Computed values

| formula | space group | theory | result |
|---|---|---|---|
| orthorhombic CaVO3(120) surface | - | r2SCAN+U | energy of adsorption E_ad of H bound to an anion -0.76 eV |
| Ti5TaN6 | C2/m | r2SCAN meta-GGA | shear elastic modulus 190 GPa; E 471 GPa |